Simulation summary

r²SCAN with a full core hole run on amorphous form of InGaZnO4, O atom (neighbours Ga at 1.88 Å (which has 4 O), Zn at 2.02 Å (3 O), Zn at 2.06 Å (5 O), In at 2.34 Å (3 O); 2.62 Å from the defect) at an O vacancy (charge 0; the missing O was bonded to 1 In, 1 Ga and 1 Zn; nearest metals In at 1.6 Å, Ga at 1.6 Å, Zn at 2.7 Å, Zn at 3.1 Å and Ga at 3.4 Å), smeared by 1 eV, energy axis anchored to the peak position measured for ZnO (remark: not checked against measurements; a learned potential made the glass) finished: O K-edge absorption cross section at the 1st of 2 peaks = 1.28 Mb, O K-edge absorption cross section at the 2nd of 2 peaks = 0.60 Mb